Simulation summary

Sb incorporated on the N sublattice in GaN (gallium nitride) (charge +2, spin 1, about C1 symmetry, nucleus: Ga with 3 N at 1.89 to 1.92 Å and 1 Sb at 2.47 Å, 2.47 Å from the atom with the most spin) was studied in DD-PBE0 on HSE06 geometries (remark: the ground state is unsure), where its quadrupole coupling eQVzz/h of ⁶⁹Ga equals 45.0 MHz and its net spin on the atom (in its Voronoi cell) equals 0.067 electrons. The complex formed by interstitial H and Li incorporated on the Zn sublattice in InGaZnO₄ (IGZO) [P2/m] (Ga and Zn ordered in rows, charge +1, spin 1/2, about C1 symmetry, nucleus: Ga with 5 O at 1.85 to 2.10 Å, 1.98 Å from the atom with the most spin) was studied in DD-PBE0 on HSE06 geometries, where its quadrupole coupling eQVzz/h of ⁶⁹Ga equals 23.9 MHz and its net spin on the atom (in its Voronoi cell) equals -0.010 electrons. Zn incorporated on the Ga sublattice in monoclinic gallium oxide (charge +1, spin 1, on the Ga site with 4 O at a mean 1.84 Å, about Cs symmetry, nucleus: Ga with 6 O at 1.93 to 2.09 Å, 3.36 Å from the atom with the most spin, mean of 2 alike) was studied in r²SCAN on HSE06 geometries, where its quadrupole coupling eQVzz/h of ⁶⁹Ga equals -14.8 MHz and its net spin on the atom (in its Voronoi cell) equals -0.003 electrons.